Calculated properties

reactant complex of the gas-phase protolysis WH2Cp2 + HCl → WH2CpCl + CpH, spin-zero state by ωB97X-D3(BJ) -> r(W–C) of the scissile bond 2.23 Å, MBO of the W–C bond that breaks in the reaction 2.50, r(H–Cl) of the scissile bond 1.32 Å, MBO of the H–Cl bond that breaks in the reaction 0.86, W-Cl internuclear distance for the bond formed in going from reactants to products 3.94 Å, Mayer bond order for the tungsten–chlorine bond established in the course of the reaction 0.05
gaseous W(CO)3 by PBE0-D3(BJ) -> W-C bond length (central atom to ligand) 1.894 Å, intrinsic atomic orbital partial charge on the central tungsten 0.24 e, Bader charge of the central W atom 1.20 e
gaseous WEtF5⁺, doublet, cation of: ethylpentafluorotungsten by ωB97X-D3(BJ) -> center–ligand internuclear distance R(W–C) 2.544 Å, length of the shortest bond between central W and ligand F 1.793 Å, center-to-ligand d_max(W–F) 1.811 Å, narrowest C–W–F angle 79 deg, largest C–W–F bond angle 177 deg, smallest fluorine–tungsten–fluorine angle 88 deg